First-principles data

Task: estimate the r2SCAN+rVV10 result for a cluster of 4 In atoms on the clean β-Si3N4(0001) surface (unreacted with the surface) (remark: this method missed its lab check; the surface is metastable, as it has a lower form).
Answer: energy of the heaped or upright form less the flat-lying form 0.82 eV